Calculated properties

gas-phase dissociation Zr(GeH3)(NMe2)3 → Zr(GeH3)(NMe2)2 + NMe2 by B2GP-PLYP-D3(BJ)//ωB97X-D3(BJ) (remark: not checked against measurements) → bond dissociation energy at 0 K 4.18 eV